First-principles data

PBEsol+DMFT at 600 K with a fixed double counting, paramagnetic predicts that tetragonal GeLuV in I4/mmm (double counting: fixed, bands: pbesol, kelvin: 600) has a paramagnet's gap by DMFT of 0.0 eV, a mass enhancement by DMFT of 1.95, an electronic heat capacity coefficient γ by DMFT, per formula unit of 19.6 mJ/(mol K²), a paramagnet's largest lasting local moment along one axis by DMFT of 1.22 μB and a largest instantaneous local moment along one axis by DMFT of 2.23 μB.
r2SCAN+rVV10 predicts that triclinic Mo3NiTe4 in P1 has a bulk modulus of 61 GPa.
r2SCAN+rVV10 predicts that monoclinic GeMoO5 in P21/c has a density of 5.71 g/cm³, an energy above competing phases of 61 meV/atom and a cohesive energy of 5.42 eV/atom.
DFT-r2SCAN predicts that hexagonal CrS3Sc in P6322 has a largest altermagnetic splitting of 0.22 eV, a mean altermagnetic splitting of 0.041 eV and a lead of the best altermagnetic order over the best other of 1.2 meV per magnetic atom.
r2SCAN+rVV10 gives a (0001) slab of trigonal Sb2Te3 in P-3m1 an ionization energy of 5.12 eV.
DFT-r2SCAN gives orthorhombic GeO3Zn2 in Pma2 an energy of formation of -1.40 eV/atom.
DFT-PBEsol gives monoclinic GeReV8 in P2/m a density of 8.41 g/cm³, an energy above competing phases of 66 meV/atom and a states at Fermi level of 1.07 per eV per atom.
DFT-r2SCAN predicts that tetragonal N4Ta2Zn in P4122 has a calculated band gap of 1.34 eV.
diffusion Monte Carlo on cohesion (with LDA's fixed nodes) predicts that Cs3BI6 in P3 has a cohesive energy by diffusion Monte Carlo of 2.73 eV per atom.
PBEsol+DMFT at 600 K with a fixed double counting predicts that orthorhombic Cr3Ge3Ti2Zr in Amm2 (double counting: fixed, bands: pbesol, kelvin: 600) has a magnetic ions' share of the states at the poorer edge of the gap by DMFT, taken as 0 if there is no gap or a wide band sets it of 0.00 %.
r2SCAN with spin-orbit coupling in second variation gives HfCo3 in R-3m an orbital moment of the most magnetic atom in r2SCAN of 0.113 μB.
DFT-r2SCAN predicts that monoclinic Ga9O8 in C2/m has a volume of 12.7 Å³/atom.
DFT-r2SCAN predicts that SrVO3 in P-3m1 has a bulk modulus of 164 GPa.
DFT-r2SCAN gives the (001) surface of BaNdV2O6 in P4/mmm (remark: perhaps lowered by a distortion) a surface energy of 1.48 J/m2.
DFT-r2SCAN gives orthorhombic C3Nb3Pd4 in Pbcm a density of 9.59 g/cm³, an energy above competing phases of 96 meV/atom, a cohesive energy of 6.21 eV/atom and a states at Fermi level of 0.75 per eV per atom.
DFT-r2SCAN predicts that V2HF3 in Amm2 has a bulk modulus of 93 GPa.
DFT-r2SCAN gives a (201) slab of L10 FePt a work function of 4.55 eV.
DFT-r2SCAN gives tetragonal BNb5Ru4 in I4/mmm (remark: the magnetic order is undecided) a net moment of 0.03 μB/atom.
DFT-r2SCAN gives tetragonal AlCoIr2 in P4/mmm a net moment of 0.77 μB/atom.
r2SCAN+rVV10 gives rhombohedral O10SSc2Se2Zr5 in R3m a calculated band gap of 1.17 eV.
r2SCAN+rVV10 gives trigonal As2Cd2Pb in P-3m1 a volume of 25.0 Å³/atom.
rev-vdW-DF2 gives monoclinic Bi4SeTe5 in P2/m an energy of formation of -0.25 eV/atom.
DFT-r2SCAN gives Zn3TeO6 in R3 a density of 6.50 g/cm³, an energy above competing phases of 30 meV/atom and a cohesive energy of 3.82 eV/atom.
DFT-r2SCAN gives triclinic AgGa3Y4 in P-1 (remark: the magnetic order is undecided) a net moment of 0.12 μB/atom.